Simulation summary

[DFT (PBEsol)] CoFeLu₂C₂ (Pmmm, no. 47), biaxially strained by +2.4% in the (100) plane: spin polarization near the Fermi level = -30.58 %, max. atomic spin moment ms = 1.271 μB, mean in-plane normal stress in the tension-positive convention = 7.990 GPa
[DFT (PBE)] Co₃Ti₃Ge₂Si (P-62m, no. 189), biaxially strained by -0.5% in the (0001) plane: spin polarization near the Fermi level = 7.52 %, max. atomic spin moment ms = 0.165 μB, energy relative to the unstrained structure = 0.690 meV/atom, mean in-plane normal stress in the tension-positive convention = -1.142 GPa
[DFT (PBEsol)] NiPtCu₂ (R3m, no. 160) (remark: doubtful): spin polarization near the Fermi level = -39.71 %
[DFT (PBE)] cubic GaMo₄Se₈, biaxially strained by -1.6% in the (001) plane (remark: doubtful: the smearing may have much effect on the result): spin polarization near the Fermi level = -28.25 %, max. atomic spin moment ms = 0.228 μB
[DFT (PBEsol)] VS₂, two-dimensional crystal, +3% in-plane uniaxial strain perpendicular to the shortest lattice vector, other dimensions fixed: spin polarization near the Fermi level = -19.34 %, max. atomic spin moment ms = 0.725 μB, energy relative to the unstrained structure = 7.760 meV/atom, σ2D (uniaxial, tensile positive) = 2.979 N/m
[optB86b-vdW] ReScSr₂O₆ (Fm-3m, no. 225), biaxially strained by +1.5% in the (001) plane (remark: doubtful): spin polarization near the Fermi level = 27.77 %, max. atomic spin moment ms = 0.588 μB
[r2SCAN meta-GGA] cubic perovskite RuSrO₃: spin polarization near the Fermi level = -63.41 %
[DFT (PBE)] Ru₃MnB₂C₂ (P-6m2, no. 187) (remark: doubtful): spin polarization near the Fermi level = -28.46 %, max. atomic spin moment ms = 1.026 μB
[DFT (PBEsol)] Ir₂Pb₂O₅ (P4/mmm, no. 123): spin polarization near the Fermi level = -19.16 %, max. atomic spin moment ms = 0.510 μB
[PW91] TiVO4 (Pc) (remark: doubtful: the average over energy may be far from the value at the Fermi level itself, and can even change the other way): spin polarization near the Fermi level = 93.37 %
[DFT (PBEsol)] MgCuO2 (P3m1): spin polarization near the Fermi level = -29.75 %
[vdW-DF] CaCu5-type LaNi5 (P6/mmm), at 16 GPa (remark: doubtful: the smearing may have much effect on the result): spin polarization near the Fermi level = -2.43 %, max. atomic spin moment ms = 0.056 μB